[r2SCAN] Hf4C2SbTe (space group P-6m2, hexagonal), Si_{C} center, 1 in 8: unit-cell edge length a = 3.530 angstrom, cell length c = 13.33 angstrom, mean distance between the dopant and its 6 nearest neighbours = 2.521 angstrom, volumetric strain based on volume per atom = 2.990 %
[PBEsol] NaReF6 (space group Fm-3m), (001) surface, 4.2 Å film: specific surface energy = 0.1 J/m2
[r2SCAN] Ge3SSeTe (space group P1, triclinic), Li_{i} (q = 0) center, 36-atom cell, from the pure elements: formation energy = -0.5 eV
[SG4] Zr8Cu2GaPd (space group P422, tetragonal): atomic volume = 19 Å³ per atom
[r2SCAN] (010) MgY3Ir2RhZn2 surface (space group Amm2, orthorhombic), 12.3 Å film: work function φ = 2.9 eV
[r2SCAN] ordered InTe0.375Se0.375S0.25 (space group Pm, monoclinic), S_{In} (q = 0) center (site 8 of 8), 32-atom cell, from the pure elements (remark: doubtful: it includes the strain energy of another functional's geometry): formation energy = 1.9 eV
[PBEsol] (11-20) Mn3Co3Si2 surface (space group R3m, rhombohedral), 9.8 Å film (remark: doubtful: the cells may be in different spin or electronic states, so their differences needn't come from the stated change): magnetization M = 0.8 μ_B/atom
[r2SCAN+D3(BJ)-ATM] (100) Sc5In2Al surface (space group I4/mmm, tetragonal), 4.5 Å film: work function φ = 3.2 eV
[PET-OMat-S (machine-learned potential)] Ag3In (space group P6_3/mmc, hexagonal): E_f = -0.1 eV atom⁻¹
[r2SCAN] V4Cu3Ni (space group Fmm2, orthorhombic): theoretical density = 7.759 g cm⁻³, average nearest-neighbor distance = 2.447 angstrom, unit-cell edge length a = 4.902 angstrom, b lattice parameter = 8.448 angstrom, cell length c = 9.367 angstrom, average distance from Ni to its 12 nearest neighbors = 2.578 angstrom
[HSE06] Ti2NbZn (space group I4/mmm, tetragonal), Ti_{Zn} (q = 0) center, 36-atom cell, from the pure elements (remark: doubtful: it includes the strain energy of another functional's geometry): formation energy = 0.8 eV
[HSE12s] Sr2AgBi (space group Fm-3m), (110) surface, 11.2 Å film: calculated smallest direct gap = 0.460 eV